Computed values

When HfO2 in the monoclinic P21/c phase (epitaxially strained to the (011) plane of the polar phase at -2% biaxial strain, in its own lowest-energy orientation) is calculated with LDA (remark: not checked against measurements), the average low-frequency dielectric constant at constant strain is 19.2, the static permittivity normal to the film (at fixed strain, with its long axis at about 45° to the film's normal, its twofold axis in the film's plane and the normal within its acute angle) is 17.1, the orientationally averaged ε∞ is 4.96, the smallest principal static relative permittivity, strain-clamped is 15.0, the middle eigenvalue of the static dielectric tensor at fixed strain is 19.4 and the highest principal static k value at fixed strain is 23.3.
When an O atom (bonded to 1 Ga and 3 Zn; 3.23 Å from the defect) at an O vacancy (charge +2; the missing O was bonded to 1 Ga and 3 Zn; nearest metals Zn at 2.2 Å, Ga at 2.5 Å, Zn at 2.6 Å, Zn at 2.7 Å and Zn at 3.4 Å) in amorphous 1:3:6 indium-gallium-zinc oxide is calculated with HSE06 on r2SCAN geometries (remark: such values missed their lab check; a learned potential made the glass), the ¹⁷O C_Q is -3.49 MHz.
When the band of the rock of GeH3 bonded to Ge (2 modes per cell) at the reacting site after the step GeH4(g) → GeH3* + H* (at the two atoms of one dimer (bare Si and bare Ge)) on otherwise hydrogen-saturated 2×1 silicon (001) surface (computational cell 2.4 nm² in area) is calculated with rev-vdW-DF2 (remark: not checked against measurements; the product may have lower forms), the integrated IR absorption intensity per cell, polarised along the surface normal is 1.2 km/mol.
When the gas-phase reaction Zn(OMe)2 + H2O → Zn(OH)(OMe) + MeOH is calculated with PBE0-D3(BJ) (remark: not checked against measurements), the ΔH_rxn at 298 K is -7.0 kJ mol⁻¹ and the reaction entropy at 298 K and 1 bar is 20 J/(mol K).
We ran DD-r2SCAN on P on Si's site next to interstitial H in beta-Si3N4 (P63/m) (net spin 1 μB at charge -1 and 0 μB at charge -2) (remark: it has rearranged away from the named sites; one charge is never the lowest (negative U); such values missed their lab check) and found that its free-to-bound emission linewidth at 0 K (electron capture in charge state -1) is 0.59 eV and its photoluminescence linewidth at 0 K for recombination of a valence-band hole with the defect in charge state -2 is 0.66 eV.
When O⁻ formation from gaseous F3NO by electron-induced ion-pair dissociation, leaving NF3⁺ is calculated with PBE0-D3(BJ)//ωB97X-D3(BJ) (remark: not checked against measurements), the reaction threshold energy from thermochemistry at 0 K is 13.91 eV.
When an O atom (bonded to 1 In, 1 Ga and 1 Zn; to 1 In and 2 Ga without the defect; 3.78 Å from the defect) at interstitial H (charge -1; as a hydroxyl; nearest metals Zn at 2.3 Å, Ga at 2.3 Å, In at 2.6 Å, In at 2.8 Å and In at 2.8 Å) in amorphous InGaZnO4 of low density (4.75 g/cm³) is calculated with r²SCAN (remark: such values missed their lab check; a learned potential made the glass; it may ionize in a larger cell; metals trap two of the electrons, and in HSE06 such forms are almost never as stable as charge +1; includes a lasting rearrangement of the glass), the ¹⁷O C_Q is 5.14 MHz and the asymmetry parameter η of the electric field gradient tensor is 0.48.
We ran LAK ΔSCF on r2SCAN geometries on a Ti atom (bonded to 5 N at 2.00 to 2.15 Å and 1 C at 2.15 Å; bonded to the added C; in the electrode's outer plane) at C on O's site (in the electrode's outer plane) in a stack of TiN(001)/a-HfO2/TiN(001) stack with 5.2 extra O atoms per nm² (remark: atoms' shifts narrowly missed their lab check; one small model of the interface; the stack has a lower, rebuilt form; includes a wider rearrangement of the stack; atoms move off their sites) and found that its Ti 2p CLS vs. the same atom with the defect absent is -0.42 eV.
We ran HSE06 ΔSCF on r2SCAN+rVV10 geometries on a Ga atom (in C4H10Ga; bonded to 2 C, and to O of the surface) of reacted GaEt3 (split into C4H10Ga (on O) and C2H5 (on Si)) on dehydrated a-SiO2 surface carrying free OH groups (1.4 per nm²) alongside strained, exposed Si atoms (0.69 nm⁻² coverage) (remark: not checked against measurements; one small patch, and a learned potential made the glass; the surface is metastable, as it has a lower form; other products may be lower) and found that its core-level Ga 2p3/2 binding-energy shift (relative to Ga bonded to 3 C in gaseous GaEt3) is 0.55 eV.
We ran rev-vdW-DF2 on r2SCAN+rVV10 geometries on single rhenium adatom on suspended monolayer WSe2 (1H polytype) without defects (remark: the same calculation in r2SCAN+rVV10 missed its lab check; a second code binds it more weakly) and found that its ΔETS for atom permeation, referenced to the gas-phase atom is -0.93 eV.
We ran LAK on r2SCAN geometries on 4H-SiC (P63mc) doped with 3.8×10²⁰ cm⁻³ Al (0.781% of the Si sublattice) (ordered array of neutral impurities on hexagonal (h) sites, 4 nearest-neighbor C, pure host's r2SCAN lattice, local symmetry 3m, spin-orbit coupling neglected) (remark: the same calculation in HSE06 missed its lab check; another form is close in energy, and other methods may prefer it) and found that its hole optical effective mass along c from the rigid bands of the pristine host at equal carrier density is 1.18 m_0 and its optical effective mass perpendicular to the c axis of the undoped host in the rigid-band approximation at the same hole concentration is 1.17 m_0.
When gaseous IrOCl4 (name: tetrachlorooxoiridium) is calculated with r2SCAN-D4//ωB97X-D3(BJ) (remark: not checked against measurements; lacks the spin-orbit correction), the vertical ionization energy is 9.98 eV.
We ran CCSD(T)//ωB97X-D3(BJ) on H⁻ formation from gaseous BH2F by electron-induced ion-pair dissociation, leaving BHF⁺ (remark: not checked against measurements) and found that its reaction threshold energy from thermochemistry at 0 K is 11.64 eV.
When AlB2-type NbB2 (P6/mmm) (r2SCAN structure) is calculated with LAK, the ρλ along the a axis at constant λ is 6.03 ×10⁻¹⁶ Ω m², the resistivity–mean free path product for transport along c, constant-λ approximation is 5.85 ×10⁻¹⁶ Ω m² and the ρ0λ from the directionally averaged conductivity in the constant-mean-free-path approximation is 5.97 ×10⁻¹⁶ Ω m².
We ran DD-PBE0 on HSE06 geometries on a vacancy of P in zinc-blende GaP (F-43m) (charge -2, spin 1/2, about C2 symmetry, nucleus: P with 4 Ga at 2.34 to 2.41 Å, 2.41 Å from the atom with the most spin, mean of 2 alike) (remark: this charge is never the stable one) and found that its atomic spin population (Voronoi partitioning) is 0.037 electrons.
When the reaction Mo(NtBu)2(NMe2)2 → Mo(NtBu)(NMe2)2* + NtBu* (Mo(NtBu)2(NMe2)2 = bis(tert-butylimido)bis(dimethylamido)molybdenum) at a full inhibitor layer of acetylacetone (enol) (bound by Hacac → C5H7O2* + ½ H2; 2.7 per nm²), less one molecule per cell, on clean tungsten (110) surface (1.48 nm² surface unit cell, gas-phase pressure of 10 Pa) is calculated with transition-state theory on r2SCAN+rVV10 (remark: not checked against measurements; the inhibitors move aside, over an unknown barrier; the product can fall back, so it assumes a further step that takes 1 s; with estimated vibrations), the log10(net TOF / s⁻¹) at 150 °C, without competing reactions is -15.8, the log10(net TOF / s⁻¹) at 250 °C, without competing reactions is -16.5 and the log10(net TOF / s⁻¹) at 350 °C, without competing reactions is -17.0.
We ran rev-vdW-DF2 on the elementary step CHOH* + * → CH* + OH* on Ni(111) (remark: not checked against measurements) and found that its reaction energy relative to isolated adsorbed species, without coadsorbate interactions is -0.78 eV.
We ran PBE0-D3(BJ) on the gas-phase reaction BMe2(OH) → BMe(OH) + Me (remark: not checked against measurements) and found that its DH_298 (bond dissociation enthalpy) is 420.4 kJ mol⁻¹ and its reaction entropy at 298 K and 1 bar is 159 J/(mol K).
We ran rev-vdW-DF2//r2SCAN+rVV10 on SiH2(NEt2)2 adsorbed on hydroxylated rutile SnO2(110), with 4.7 terminal OH and 4.7 bridging OH per nm² (coverage 0.58 per nm², intact) (remark: not checked against measurements; the gap nearly closes, so it's sensitive to the cell and method; depends on the slab's thickness; at best metastable, as a reacted form is lower in r2SCAN+rVV10) and found that its E_ads (negative for stable adsorption) is -0.77 eV.
When the reaction EtSH → SEt* + H* (by S-H scission; EtSH = ethanethiol) on clean molybdenum (110) surface (1.12 nm² surface unit cell, gas-phase pressure of 10 Pa) is calculated with transition-state theory on rev-vdW-DF2//r2SCAN+rVV10 (remark: this method missed its lab check on sticking probabilities; with estimated vibrations), the log10(net TOF / s⁻¹) at 150 °C, without competing reactions is 4.5, the log10(net TOF / s⁻¹) at 250 °C, without competing reactions is 4.5, the log10(net TOF / s⁻¹) at 350 °C, without competing reactions is 4.4 and the log10(net TOF / s⁻¹) at 450 °C, without competing reactions is 4.4.
When the gas-phase ion-pair formation e⁻ + InMe(OSiMe3) → In(OSiMe3)⁺ + CH3⁻ + e⁻ is calculated with r2SCAN-D4//ωB97X-D3(BJ) (remark: not checked against measurements), the reaction threshold energy from thermochemistry at 0 K is 8.91 eV.
When the gas-phase reaction SnEtCl3 → SnHCl3 + C2H4 is calculated with ωB97M(2)//PBE0-D3(BJ) (remark: not checked against measurements), the ΔH_rxn at 298 K is 135.5 kJ mol⁻¹.
We ran r2SCAN + T-matrix and Boltzmann transport on a vanadium-for-In substitution in indium(III) phosphide (neutral charge state, spin moment 2 μB, defect density 1×10²⁰ cm⁻³, within the RTA at 300 K) (remark: this method missed its lab check; leaves out scattering by the defect's spin or reorientation) and found that its frequency up to which the spectral thermal conductivity integrates to 50% of κ_lat is 1.3 THz and its phonon MFP at 50% thermal conductivity accumulation is 550 nm.
We ran PBEsol on the point defect Nb_Ga in β-gallium(III) oxide (defect with net charge +2 on a six-coordinate (octahedral) Ga site) and found that its niobium–oxygen distance for the 2 closest oxygen neighbors is 1.90 Å, its Nb–O bond-stretching stiffness for each of the 2 O atoms closest to Nb is 15.3 eV/Å², its Nb–O distance (3rd nearest O atom) is 1.96 Å, its k_stretch(Nb–O) for the 3rd nearest O is 10.3 eV/Å², its 4th shortest Nb–O interatomic distance is 2.02 Å and its bond-stretching force constant k between Nb and its 4th closest O atom is 6.7 eV/Å².